Calculated properties

We ran harmonic transition-state theory on optB88-vdW//rev-vdW-DF2 on the H-transfer step from adsorbed HCOOH to the Ru(0001) surface, HCOOH* → HCOO* + H* (remark: the same calculation in rev-vdW-DF2 missed its lab check on barriers) and found that its 200 °C forward rate constant, log10(k/s⁻¹) is 11.6, its 300 °C forward rate constant, log10(k/s⁻¹) is 11.9, its 400 °C forward rate constant, log10(k/s⁻¹) is 12.1, its log10(k_rev/s⁻¹) at 300 °C, per site at unit coverages is 2.5 and its common logarithm of the reaction probability per molecule striking the surface from the gas at 300 °C is 0.0. We ran harmonic transition-state theory on optB88-vdW//rev-vdW-DF2 on the reaction MoO2(CH3)F* → MoO2F* + CH3* on Mo(110) (remark: the same calculation in rev-vdW-DF2 missed its lab check on barriers) and found that its 200 °C forward rate constant, log10(k/s⁻¹) is 10.7, its 300 °C forward rate constant, log10(k/s⁻¹) is 11.2, its 400 °C forward rate constant, log10(k/s⁻¹) is 11.5 and its log10(k_rev/s⁻¹) at 300 °C, per site at unit coverages is 5.4.